DFT results

crystal, case, method, remark, log10(k_rev/s⁻¹) at 250 °C
pristine Mo(110), "reaction Mo(C6H6)2 → C12H11Mo* + H* (by C-H scission) at a full inhibitor layer of bis(dimethylamino)dimethylsilane (bound by SiMe2(NMe2)2 → SiC6H17N2* + ½ H2; 2.0 per nm²), less one molecule per cell,, cell footprint 1.54 nm², gas pressure set to 10 Pa", transition-state theory on optB88-vdW//r2SCAN+rVV10, "not checked against measurements; an unconfirmed saddle; its electronic state is in doubt; the inhibitors move aside, over an unknown barrier; with estimated vibrations", 11.9